First-principles data

When a Si vacancy near the interface of nitrided SiO2 on the polar faces of 4H-SiC (5.8 Å into the 4H-SiC from interface 1, the Si face, (0001), of 4H-SiC against nitrided SiO2, at a site bonded to 4 C) is calculated with DFT-HSE06 (remark: one site in one model; the defect moves or rebonds away from this site; this method missed its lab check; includes rebonding), the fixed-geometry 0 → -1 level above the valence-band edge of 4H-SiC is 2.99 eV, the E_rel (q: 0 → -1, after the vertical transition) is 0.89 eV, the fixed-geometry -1 → 0 level above the valence-band edge of 4H-SiC is 1.21 eV, the E_rel (q: -1 → 0, after the vertical transition) is 0.88 eV and the mass-weighted distortion ΔQ (0/-1) is 10.9 amu^½ Å.